DFT results

[our DFT code and PySCF (periodic CASCI)] Mn⁴⁺-activated K2SiF6 under a pressure of 2 GPa: ²E level = 1.822 eV, Stokes shift of ⁴T2 = 0.418 eV, emission energy = 1.822 eV
[our DFT code and PySCF (periodic CASCI)] Cs2NaInF6:Cr³⁺: ²E level = 1.949 eV, ⁴T2 absorption = 1.819 eV, emission energy = 1.292 eV